Calculated properties

Task: estimate the DFT-PBEsol result for rhombohedral RaSrF$_2$ (#166).
Answer: formation energy -2.82 eV/atom

Task: estimate the hybrid DFT (HSE06) result for trigonal Pt$_2$AgGa$_2$ (#164) (remark: without LO-TO splitting).
Answer: highest zone-center phonon frequency 207 cm-1

Task: estimate the hybrid DFT (HSE06) result for tetragonal K$_2$MgSnTe$_4$ (#121).
Answer: volume 35.0 Å³/atom

Task: estimate the DFT (r2SCAN) result for monoclinic GaAl$_4$BP$_6$ (#8).
Answer: lowest optical phonon at the zone centre (negative if imaginary) 91.12 cm⁻¹, mean electronic relative permittivity 8.334 and long-wavelength refractive index (mean over directions) 2.887

Q: What does DFT-PBEsol give for tetragonal RuCu$_3$ (#139) (remark: without LO-TO splitting)?
A: The highest zone-center phonon frequency is 263 cm-1.

Q: What does v2-sregTM give for tetragonal AuCuSc$_2$Te$_4$ (#121)?
A: The calculated smallest direct gap is 0.896 eV.

Task: estimate the PBEsol on HSE06 bands + SOC result for trigonal SiP (#164) (remark: doubtful).
Answer: hole mobility at 300 K (mean over directions) 263.5 cm²/(V s), hole mobility at 300 K (in the basal plane) 114.8 cm²/(V s) and hole mobility at 300 K (along c) 560.9 cm²/(V s)

Task: estimate the PBEsol on HSE06 bands + SOC result for trigonal YAlSe$_3$ (#156).
Answer: electron mobility at 300 K (mean over directions) 233.2 cm²/(V s), electron mobility at 300 K (in the basal plane) 266.8 cm²/(V s), electron mobility at 300 K (along c) 166.0 cm²/(V s), hole mobility at 300 K (mean over directions) 28.45 cm²/(V s), hole mobility at 300 K (in the basal plane) 41.11 cm²/(V s) and hole mobility at 300 K (along c) 3.145 cm²/(V s)

Q: What does MACE-MPA-0 (machine-learned potential) give for cubic RhCu$_2$Al (#216)?
A: The formation energy is -0.39 eV/atom.

Task: estimate the HISS+SOC result for hexagonal WH (#194) (-4.5% biaxial strain in the (0001) plane, other dimensions held).
Answer: lowest optical phonon at the zone centre (negative if imaginary) 172.7 cm⁻¹

Q: What does SevenNet-0 (machine-learned potential) give for orthorhombic ordered Cs$_{0.5}$Rb$_{0.5}$AuO$_2$ (#38) (at 3 GPa)?
A: The lowest optical phonon at the zone centre (negative if imaginary) is 60.52 cm⁻¹.

Q: What does DFT (r2SCAN) give for orthorhombic Cu$_2$HgGeSe$_2$Te$_2$ (#42) (+1.6% biaxial strain in the (010) plane)?
A: The longest distance from Te to its first shell of neighbours is 2.803 Å and the strain normal to the (010) plane is -1.145 %.